{"compound": "ordered NbW0.5Mo0.5Si4", "space_group": "Cmm2, No. 35", "system": "neutral Si vacancy defect (VSi) (next to 4 Nb, 5 Si and 1 W), 36-atom cell", "method": "r2SCAN meta-GGA", "mean outward shift of the defect site's first shell of neighbours [Å]": 0.025, "largest shift of a host atom [Å]": 0.096}
{"compound": "BaLaMnNbO6", "space_group": "P1, No. 1", "system": "neutral O vacancy defect (VO) (site 1 of 6), 30-atom cell", "method": "HSE06 hybrid DFT", "remark": "not the ground state", "mean outward shift of the defect site's first shell of neighbours [Å]": -0.010, "largest shift of a host atom [Å]": 0.494}
{"compound": "rutile-type zirconia", "space_group": "P4_2/mnm, No. 136", "system": "neutral O vacancy defect (VO), 24-atom cell", "method": "r2SCAN meta-GGA", "mean outward shift of the defect site's first shell of neighbours [Å]": -0.004, "largest shift of a host atom [Å]": 0.056}
{"compound": "Mg2Pt5Sb", "space_group": "Pbam, No. 55", "system": "neutral Sb vacancy defect (VSb), 32-atom cell", "method": "r2SCAN meta-GGA", "mean outward shift of the defect site's first shell of neighbours [Å]": -0.080, "largest shift of a host atom [Å]": 0.211}
{"compound": "SnGe13", "space_group": "Imm2", "system": "neutral Ge vacancy (site 3 of 7), 28-atom cell", "method": "DFT (PBEsol)", "remark": "doubtful: a label or description may not fit the structure that was computed", "mean outward shift of the defect site's first shell of neighbours [Å]": -0.554, "largest shift of a host atom [Å]": 1.948}
{"compound": "In3Ga4As2Sb5", "space_group": "P1, No. 1", "system": "neutral Sb vacancy defect (VSb) (site 4 of 5), 28-atom cell", "method": "r2SCAN meta-GGA", "mean outward shift of the defect site's first shell of neighbours [Å]": -0.265, "largest shift of a host atom [Å]": 1.100}
{"compound": "SrYAgSe3", "space_group": "C2/m, No. 12", "system": "neutral Se vacancy defect (VSe) (next to 2 Sr and 3 Y), 36-atom cell", "method": "HSE06 hybrid DFT", "mean outward shift of the defect site's first shell of neighbours [Å]": 0.068, "largest shift of a host atom [Å]": 2.083}
{"compound": "famatinite-type In0.25Ga0.75N", "system": "neutral N vacancy defect (VN), 32-atom cell", "method": "r2SCAN meta-GGA", "mean outward shift of the defect site's first shell of neighbours [Å]": -0.035, "largest shift of a host atom [Å]": 0.342}